DFT results

compound & space group & method & heat of formation [eV atom⁻¹] & expt. \\
\hline
ZnIn$_2$SnP$_4$ & I$\bar{4}$, #82 & r²SCAN+rVV10 & -0.31 & - \\
CaNiSi3 & I4mm & r2SCAN meta-GGA & -0.49 & - \\
CaNi4In6 & I-42m & r2SCAN meta-GGA & -0.30 & - \\
Cs$_2$PdH$_6$ & Fm$\bar{3}$m, #225 & r2SCAN meta-GGA & -0.29 & - \\
BaSr$_2$O$_3$ & P$\bar{3}$m1, #164 & r2SCAN meta-GGA & -2.88 & - \\
MgCo$_2$Mn$_2$O$_8$ & Imm2, #44 & r²SCAN+U & -1.79 & - \\
Fe4O5 & Cmcm & PBE0 & -1.61 & - \\
Sr4N2IBr & R-3m & r²SCAN+rVV10 & -1.46 & - \\
Ca$_3$Ga$_3$N$_5$ & P$\bar{1}$, #2 & r2SCAN meta-GGA & -0.84 & - \\
Rh$_6$Ga$_5$ & Immm, #71 & r2SCAN meta-GGA & -0.65 & - \\
NiAs-type NiTe & P63/mmc & r2SCAN meta-GGA & -0.15 & formation enthalpy = -8.52 kcal/mol (NiAs type, 298 K) \\
BaZn4GeAs2 & P4/mmm & r2SCAN meta-GGA & -0.47 & - \\
HfSe & P$\bar{6}$m2, #187 & r²SCAN+rVV10 & -1.38 & - \\
Al$_2$BiP & I$\bar{4}$2d, #122 & r²SCAN+rVV10 & -0.30 & - \\
LiAg$_2$Cl$_3$ & Cmc2$_1$, #36 & r2SCAN meta-GGA & -1.09 & - \\
cubic AlV$_2$O$_4$ & - & r2SCAN meta-GGA & -2.83 & - \\
Cs3SbH2 & Pnma & r2SCAN meta-GGA & -0.41 & - \\
CdGaSbTe & Pmn21 & HSE06 hybrid DFT & -0.39 & - \\
CaV$_4$O$_9$ & P4/n, #85 & HSE06 hybrid DFT & -2.77 & - \\
Sc$_3$NiAs$_2$ & Pnma, #62 & r2SCAN meta-GGA & -1.16 & - \\
ordered Hf$_{0.5}$Zr$_{0.5}$O$_2$ & P2$_1$/c, #14 & r2SCAN meta-GGA & -3.72 & - \\
P4O3S6 & P21/m & r²SCAN+D4 & -0.83 & - \\
Hf$_3$AlC & Cmcm, #63 & r2SCAN meta-GGA & -0.68 & - \\
La$_2$O$_3$ & R$\bar{3}$, #148 & r2SCAN meta-GGA & -3.65 & La2O3 (A-type hexagonal, P-3m1): formation enthalpy = -1793.7 kJ/mol \\
Ca$_2$Ni$_3$P$_4$ & P$\bar{4}$m2, #115 & r2SCAN meta-GGA & -0.91 & - \\
Ti6Co7Al17 & Fm-3m & r2SCAN meta-GGA & -0.53 & - \\
Ni$_2$RhP & I$\bar{4}$2m, #121 & r2SCAN meta-GGA & -0.43 & - \\
TiTa$_2$C$_3$ & P$\bar{3}$m1, #164 & r2SCAN meta-GGA & -0.83 & - \\
hexagonal diamond Si & - & LAK & 0.02 & - \\
Ca$_2$TiTaO$_6$ & P2$_1$/m, #11 & r2SCAN meta-GGA & -3.31 & - \\
Li$_2$Ni$_3$Zn$_4$ & P$\bar{3}$m1, #164 & r2SCAN meta-GGA & -0.19 & - \\
HgCr$_2$S$_4$ & Fd$\bar{3}$m, #227 & r2SCAN meta-GGA & -0.85 & - \\